Simulation summary

LaGaSe2 (P21), at 1 GPa by optB88-vdW → average volume per atom 25.5 A^3/atom
CSi2 (C2/m) by PBEsol → lowest optical phonon frequency at Γ (imaginary shown as negative) 173.1 1/cm